Compound; Space group; System; Method; Remark; Result; measured
N-on-S substitutional defect in unsupported monolayer 2H-MoS2 subjected to 2% equibiaxial compression; -; -; r2SCAN+rVV10; -; most stable charge with Fermi level in mid gap -1 e; -
m-Hf0.5Zr0.5O2(100) surface (P21/c phase); -; bare, lowest termination found; r2SCAN+rVV10; not checked against measurements; surface energy 2.06 J/m²; -
4H-SiC; P63mc; P on Si's site next to a vacancy of C, in its lowest form at each charge; DFT-r2SCAN; not checked against measurements; "relaxation volume (charge -1, Fermi level at the valence band top) -2.0 Å³; relaxation volume (charge -1, Fermi level at the conduction band bottom) -2.4 Å³; slope of the formation energy with tensile biaxial strain in the (001) plane (charge -1, Fermi level at the valence band top) 138 meV/%; slope of the formation energy with tensile strain under uniaxial stress along [100] (charge -1, Fermi level at the valence band top, minimum over orientations) -76 meV/%; slope of the formation energy with tensile strain under uniaxial stress along [100] (charge -1, Fermi level at the valence band top, maximum over orientations) 176 meV/%"; -
cobalt substituting for silicon at the B20 CoSi(001)–O-terminated α-quartz SiO2(0001) coincidence interface; -; one antisite atom per 1.54 nm², 8:7 coincidence of surface cells, 0° rotation, SiO2 strained by 2.9% and 1.8%; DFT-r2SCAN; "not checked against measurements; an idealized interface, with no sites tried inside the SiO2; the partner has distorted; the host has moments that may be an artifact; the interface was relaxed in a higher electronic state; the conductor would break within itself first; the fracture surfaces are metastable; the bare oxygen-rich face may have a lower form"; free-surface segregation energy from a substitutional site in bulk CoSi (negative if bound) (antisite atom on the CoSi fracture surface) -1.27 eV; -
a-In–Ga–Zn–O with cation ratio In:Ga:Zn = 5:1:3; -; "O atom (bonded to 2 In and 2 Zn; 3.21 Å from the defect) (the higher in coupling of 2 such) at an O vacancy holding one H (charge +1; as H on metal; the missing O was bonded to 3 In and 1 Zn; nearest metals Zn at 1.8 Å, In at 2.2 Å, In at 2.3 Å, In at 2.5 Å and In at 3.6 Å)"; DFT-r2SCAN; "such values missed their lab check; a learned potential made the glass"; "quadrupole coupling C_Q of ¹⁷O 3.65 MHz; field-gradient asymmetry η 0.50"; -
adsorbed HfF4 on CH3-terminated amorphous SiO2, with 4.1 CH3 per nm² bonded to surface Si; -; molecular adsorption, coverage 0.69 nm⁻²; ωB97M-V//r2SCAN+rVV10; "not checked against measurements; one small patch, and a learned potential made the glass"; adsorption energy (negative if bound) -1.00 eV; -
clean C54-TiSi2(001); -; reaction Mo(MeCp)(CO)2(NO) → O* + C8H7MoNO2* (Mo(MeCp)(CO)2(NO) = dicarbonyl(methylcyclopentadienyl)(nitrosyl)molybdenum), in-plane cell area 1.57 nm²; optB88-vdW//r2SCAN+rVV10; "r2SCAN+rVV10 missed its lab check on barriers; other bonds change too; the slab has a lower form"; transition-state energy (relative to the separated reactants) -4.13 eV; -
HfSi2; #63; cleavage fracture on (001) planes, C49 structure, axes c < a < b, cut between atomic planes 1.82 Å apart, with Hf and Si outermost on both sides; DFT-r2SCAN; not checked against measurements; "relaxed work of separation (both faces together, in the 1×1 cell) 3.03 J/m²; rigid work of separation (both faces together, unrelaxed) 3.46 J/m²; peak traction (in rigid separation) 31.4 GPa; opening at the peak traction 0.52 Å; rigid work of separation per broken bond 0.64 eV"; -
hydroxylated MgO(111), with 13.1 bridging OH per nm²; -; intact adsorbed TiCl4, coverage 1.09 per nm²; r2SCAN on r2SCAN+rVV10 geometries; a bond of the surface opens; shift of the vacuum level by the adsorbate (relative to the adsorbate-free surface) 3.46 eV; -
amorphous phosphosilicate with a 1:8 phosphorus-to-silicon atom ratio (represented by Si32P4O74); -; reaction P-O + HCl → P-Cl + H-O of one molecule with one P-O bond, one bond selected for low ETS, r = 1.6 Å, CN(attacked P) = 4 O, CN(leaving O) = 2 P, θ(P–O–P) = 133°; r2SCAN on r2SCAN+rVV10 geometries; "not checked against measurements; the glass is a bond-switching model"; energy of the molecule beside the bond before it reacts (relative to the free gas and the empty glass) -0.03 eV; -
CH3C(C)CH3 adsorbed on Al/Ni-terminated NiAl(110); -; -; r2SCAN+rVV10//rev-vdW-DF2; the same calculation in rev-vdW-DF2 missed its lab check; formation energy (against CH4(g) and H2(g)) 3.92 eV; -
Ru(CH3)(CO)* fragmentation step giving Ru(CH3)* + CO* on an Ru(0001) slab; -; -; harmonic transition-state theory on r2SCAN+rVV10//rev-vdW-DF2; the same calculation in rev-vdW-DF2 missed its lab check on barriers; "log10 of the forward rate constant in s⁻¹ (200 °C) 10.0; log10 of the forward rate constant in s⁻¹ (300 °C) 10.6; log10 of the forward rate constant in s⁻¹ (400 °C) 11.0; log10 of the backward rate constant in s⁻¹ (300 °C, per site at unit coverages) 8.8"; -
N vacancy near the interface of Si3N4 on the polar faces of GaN; -; 1.2 Å deep in a-Si3N4 on Ga-face GaN (0001), interface 1, 1 Ga + 2 Si neighbours; DFT-HSE06; "one site in one model; the glass itself may hold the carrier; this method missed its lab check"; "transition level above valence band of GaN (+3/+1) 0.86 eV; transition level below conduction band of GaN (+3/+1) 2.35 eV; transition level above valence band of amorphous Si3N4 (+3/+1) 0.36 eV; transition level below conduction band of amorphous Si3N4 (+3/+1) 4.08 eV; transition level above valence band of GaN (+1/0) 2.71 eV; transition level below conduction band of GaN (+1/0) 0.50 eV"; -
the gas-phase protolysis RhCl(PF3)2 + HI → RhI(PF3)2 + HCl; -; -; collision theory for hard spheres 5 Å across; "not checked against measurements; no saddle was found, and the real rate may be far lower"; "log10 of an upper bound on the rate constant in cm³ molecule⁻¹ s⁻¹ (100 °C, high-pressure limit) -9.6; log10 of an upper bound on the rate constant in cm³ molecule⁻¹ s⁻¹ (200 °C, high-pressure limit) -9.6; log10 of an upper bound on the rate constant in cm³ molecule⁻¹ s⁻¹ (300 °C, high-pressure limit) -9.5; log10 of an upper bound on the rate constant in cm³ molecule⁻¹ s⁻¹ (400 °C, high-pressure limit) -9.5"; -
p(2×2)-O/Ir(111) (0.25 ML, fcc hollow); -; C atom (bonded to H, 2 C and Ru, and to Ir of the surface) of intact adsorbed RuCp2, coverage 0.98 × 10¹⁴ cm⁻²; r2SCAN on r2SCAN+rVV10 geometries; partly dissociated, with a bond stretched by over 18%; "Bader charge of C (ground state) -0.15 e; Bader charge of C (with the core hole, counting its charge) -1.02 e; adsorbate's gain of Bader electrons with the core hole (which overstates the charge transfer) 0.65"; -
freestanding ZrO2 membrane with (001) faces and 6 cation layers, derived from the polar oIII polymorph (Pca2_1); -; polarization along c, 1 OH⁻ adsorbed on the positive surface and 1 H⁺ on the negative surface per 27 Å² cell; r2SCAN on r2SCAN+rVV10 geometries; not checked against measurements; "surface energy (mean of both faces, relative to the crystal and free H2O at 0 K) 1.23 J/m²; energy relative to the bulk monoclinic (P21/c) phase and free H2O at 0 K 391.9 meV per cation; energy of the crystal that it was cut from relative to the bulk monoclinic (P21/c) phase 50.0 meV per cation"; -
diamond (C); -; substitutional O atom; r2SCAN with HSE06 band edges; "a lower state may be missing; the host's gap may be too narrow"; "transition level above valence band (+1/0) 2.10 eV; transition level below conduction band (+1/0) 3.19 eV; transition level above valence band (0/-1) 4.14 eV; transition level below conduction band (0/-1) 1.16 eV"; C60 (Fm-3m): defect level below the conduction band 0.3 eV (film, for O, acceptor-like recombination centre)
GeP3; #166; -; DFT-r2SCAN; -; "lattice constant a (hexagonal axes) 7.056 Å; lattice constant c (hexagonal axes) 10.168 Å"; -
the gas-phase reaction Se(SiMe3)2 → Se(SiMe3) + SiMe3; -; -; a collision-limit estimate on ωB97M(2)//PBE0-D3(BJ); not checked against measurements; "log10 of an upper bound on the high-pressure rate constant in s⁻¹ (200 °C) -19.3; log10 of an upper bound on the high-pressure rate constant in s⁻¹ (300 °C) -12.5; log10 of an upper bound on the high-pressure rate constant in s⁻¹ (400 °C) -7.7"; -
the gas-phase reaction In(MeCp) → In + MeCp; -; -; a collision-limit estimate on ωB97M(2)//PBE0-D3(BJ); "not checked against measurements; spin-orbit coupling is treated only roughly"; "log10 of an upper bound on the high-pressure rate constant in s⁻¹ (200 °C) -17.3; log10 of an upper bound on the high-pressure rate constant in s⁻¹ (300 °C) -11.4; log10 of an upper bound on the high-pressure rate constant in s⁻¹ (400 °C) -7.2"; -
a-In–Ga–Zn–O with cation ratio In:Ga:Zn = 1:3:2; -; "O atom (bonded to 2 Ga and 1 Zn; 2.88 Å from the defect) at an O vacancy holding one H (charge +1; as H on metal; the missing O was bonded to 3 Ga; nearest metals Ga at 1.7 Å, Ga at 2.0 Å, Ga at 2.2 Å, Ga at 3.5 Å and Ga at 3.5 Å)"; HSE06 on r2SCAN geometries; "such values missed their lab check; a learned potential made the glass"; quadrupole coupling C_Q of ¹⁷O 5.19 MHz; -
isolated system of one neutral fluorine atom and one neutral lead atom; -; lowest-energy state found, with respect to the isolated atoms; scalar-relativistic ωB97M-V; not checked against measurements; "interaction energy (0.25 Å apart) 7159.1 eV; interaction energy (0.3 Å apart) 4613.8 eV; interaction energy (0.35 Å apart) 3115.9 eV; interaction energy (0.4 Å apart) 2188.3 eV; interaction energy (0.45 Å apart) 1577.8 eV; interaction energy (0.5 Å apart) 1156.2 eV"; -
a-In–Ga–Zn–O with cation ratio In:Ga:Zn = 1:1:2; -; "O atom (bonded to 2 In and 2 Zn; 3.18 Å from the defect) at interstitial H (charge -1; as H on metal; nearest metals Zn at 1.7 Å, Zn at 1.8 Å, Ga at 2.2 Å, Zn at 2.9 Å and Zn at 3.1 Å)"; DFT-r2SCAN; "not checked against measurements; a learned potential made the glass; usually not the lowest form at this charge; includes a lasting rearrangement of the glass; without the cell's charged background, about 0.2 eV higher per unit of positive charge; with the core hole its sign may differ"; "initial-state O 1s binding-energy shift (relative to its element's mean in the defect-free film) -0.04 eV; initial-state O 1s binding-energy shift (relative to the same atom without the defect) 0.14 eV"; -
Mo; #229; diffusion of interstitial S, at the highest-energy saddle point for 3D diffusion, S coordinated by 6 Mo; DFT-r2SCAN; -; "vibrational energy ħω of S in the fixed host (lower of two modes across the path) 59 meV; vibrational energy ħω of S in the fixed host (higher of two modes across the path) 64 meV"; -
OH-terminated amorphous TiO2 (4.1 OH nm⁻²); -; "tricarbonyl(trimethylenemethane)ruthenium adsorbed on a full inhibitor layer of 3-hexyne (bound by hexyne + H* → C6H11*; 2.7 per nm²), in-plane cell area 1.46 nm²"; transition-state theory on HSE06-D3(BJ)//r2SCAN+rVV10; "not checked against measurements; one patch of a glass that a learned potential made; with estimated vibrations"; log10 of the rate constant of molecular desorption in s⁻¹ (150 °C) 12.8; -
thermal atomic layer deposition of NbSi2 from NbBr5, followed by SiHCl3 and then H2, on the Si-terminated NbSi2(10-12) surface; -; doses: 10 Pa for 2 s then 100 Pa for 10 s then 100 Pa for 10 s, with 5 s purges; a mean-field microkinetic model on optB88-vdW//rev-vdW-DF2 (worse than guessing on published processes); "this model missed its lab check; some by-products' volatility is assumed; saturation is unsure, as dense layers rebuild the surface; no growth of NbSi2; that may be false, as this functional puts deposition too far uphill; not yet steady; the outcome rests on a by-product's vapour pressure, which is very unsure"; "net Nb growth per cycle (100 °C) 0.00 atoms/nm²; net Si growth per cycle (100 °C) -0.015 atoms/nm²"; -
isolated system of one neutral beryllium atom and one neutral manganese atom; -; lowest-energy state found, with respect to the isolated atoms; scalar-relativistic MP2; "not checked against measurements; less sure, as one determinant describes the pair poorly"; "interaction energy (1.3 Å apart) 7.268 eV; interaction energy (1.4 Å apart) 5.840 eV; interaction energy (1.6 Å apart) 3.377 eV; interaction energy (1.8 Å apart) 2.403 eV"; -
hydroxylated monoclinic HfO2(-111), with 2.3 terminal OH and 2.3 bridging OH per nm²; -; reaction O-H* + AlMe2Cl → O-AlMeCl* + CH4 (first ligand exchange), A_cell = 1.31 nm²; r2SCAN+rVV10; -; "zero-point correction to the activation barrier (from the adsorbed state) -0.13 eV; zero-point correction to the transition-state energy (relative to the separated reactants) -0.02 eV; zero-point correction to the adsorption energy before reaction 0.11 eV; zero-point correction to the reaction energy (from the separated reactants to the separated products) 0.04 eV"; -
a-In–Ga–Zn–O with cation ratio In:Ga:Zn = 2:3:1; -; "O atom (bonded to 2 In and 1 Ga; to 3 In and 1 Ga without the defect; 1.75 Å from the defect) at an O vacancy (charge +2; the missing O was bonded to 1 In and 2 Ga; nearest metals Ga at 2.2 Å, In at 2.3 Å, Ga at 2.4 Å, Ga at 3.4 Å and Zn at 3.5 Å)"; DFT-r2SCAN; "not checked against measurements; a learned potential made the glass; without the cell's charged background, about 0.2 eV higher per unit of positive charge; with the core hole its sign may differ"; "initial-state O 1s binding-energy shift (relative to its element's mean in the defect-free film) 0.53 eV; initial-state O 1s binding-energy shift (relative to the same atom without the defect) 0.47 eV"; -
a-In–Ga–Zn–O with cation ratio In:Ga:Zn = 2:1:1; -; "O atom (of a hydroxyl; neighbours In at 2.17 Å (which has 5 O), In at 2.29 Å (6 O), In at 2.37 Å (6 O); H at 0.986 Å; 0.99 Å from the defect) at interstitial H (charge +1; as a hydroxyl; nearest metals In at 2.5 Å, Ga at 2.7 Å, In at 2.7 Å, In at 2.8 Å and In at 3.1 Å)"; LAK on r2SCAN geometries; "such values missed their lab check; a learned potential made the glass; the sign means little, as η is near 1"; "quadrupole coupling C_Q of ¹⁷O -5.46 MHz; field-gradient asymmetry η 0.83"; -
gas-phase dissociation BMe2Cl → BMeCl + CH3; -; -; ωB97M-V//ωB97X-D3(BJ); not checked against measurements; bond dissociation energy at 0 K 4.56 eV; -
amorphous InGaZnO4 of low density (5.53 g/cm³); -; O atom (bonded to 1 In and 2 Ga at 1.86 to 2.20 Å), defect-free, quenched sample 1; DFT-r2SCAN; "such values missed their lab check; a learned potential made the glass"; "quadrupole coupling C_Q of ¹⁷O 4.22 MHz; field-gradient asymmetry η 0.58"; -